DFT results

formula & symmetry & system & theory & remark & DOS within ~0.4 eV of E_F [states/eV per atom] \\
\hline
TaMo₃S₈ & P6̄m2 & P-on-S substitution (site 4 of 4), 1/24 substitution & PBE & - & 0.248 \\
NbWS₂Se₂ & P6̄m2 & Sb-on-S substitution, 1/8 substitution & PBE+D3(BJ) & - & 0.405 \\
ZrMoS₄ & P6̄m2 & neutral Mo antisite on the S site (next to 3 Mo), 24-atom simulation cell & GFN1-xTB (tight binding) & doubtful: it relaxed to a cell whose proportions differ from the given one's by over 8% & 0.470 \\
TaMoS4 & P-6m2 & Br substituting for S (next to 3 Mo), 1 in 16 & vdW-DF-C09 & - & 0.406 \\